{"compound": "GaN", "system": "Li interstitial defect paired with Mn incorporated on the Ga sublattice, charge 0, spin 5/2, about Cs symmetry, nucleus: Li with 3 N at 1.94 to 1.99 Å, 1 Mn at 2.31 Å and 5 Ga at 2.33 to 2.45 Å, part of the defect, 2.31 Å from the atom with the most spin", "method": "PBEsol on HSE06 geometries", "isotropic ⁷Li hyperfine coupling a [MHz]": 2.81, "axial ⁷Li hyperfine coupling b (A∥ = a + 2b) [MHz]": 2.29, "quadrupole coupling eQVzz/h of ⁷Li [MHz]": -0.13, "net spin on the atom (in its Voronoi cell) [electrons]": 0.045}